First-principles data

| crystal | space group | system | functional | remark | formation energy [eV] |
|---|---|---|---|---|---|
| NiRh2ScB | P4/mmm, No. 123 | neutral point defect V_{B}, 30-atom cell, from the pure elements | r²SCAN+rVV10 | doubtful: it includes the strain energy of another functional's geometry | 1.29 |
| Cu5Sc4Mg | P4/mmm, No. 123 | neutral point defect V_{Sc} (site 1 of 2), 40-atom cell, from the pure elements | PET-OMat-S (machine-learned potential) | - | 2.25 |
| AlCu5Ni2 | Pbam, No. 55 | neutral point defect V_{Ni}, 32-atom cell, from the pure elements | r2SCAN | - | 1.37 |
| ordered Cd0.2Hg0.6Zn0.2Te | Cm, No. 8 | neutral point defect V_{Te} (site 2 of 5), 30-atom cell, from the pure elements | r²SCAN+SOC | doubtful: it includes the strain energy of another functional's geometry | 1.48 |
| Zn2Sn3MgO6 | Pmm2, No. 25 | neutral point defect Mg_{i}, 24-atom cell, from the pure elements | r²SCAN+rVV10 | doubtful: it includes the strain energy of another functional's geometry | -0.29 |
| HfK2PoO6 | Fm-3m, No. 225 | neutral point defect Hf_{K}, 30-atom cell, from the pure elements | SCAN+rVV10 | doubtful: it includes the strain energy of another functional's geometry | -2.30 |
| PbSrTeO6 | P312, No. 149 | neutral point defect Te_{i}, 27-atom cell, from the pure elements | MACE-MPA-0 (machine-learned potential) | - | 1.45 |
| La5Ti2O12 | C2/m | neutral Ti vacancy, 38-atom cell, from the pure elements | AM05 | doubtful: it includes the strain energy of another functional's geometry | 15.19 |
| Ag2Au7 | P-31m, No. 162 | neutral point defect V_{Ag}, 27-atom cell, Au-rich | PBEsol | - | 0.73 |
| ordered La3AsSe0.5S1.5 | C2/m, No. 12 | neutral point defect V_{La} (next to 2 As, 3 S and 1 Se), 36-atom cell, from the pure elements | HSE06 | doubtful: it includes the strain energy of another functional's geometry | 3.12 |
| SnNi6Pt | P-6m2, No. 187 | neutral point defect V_{Ni} (site 1 of 2), 24-atom cell, from the pure elements | r2SCAN | - | 0.91 |
| antiperovskite PdCo3N | - | neutral point defect V_{N}, 40-atom cell, from the pure elements | PBEsol | - | 1.00 |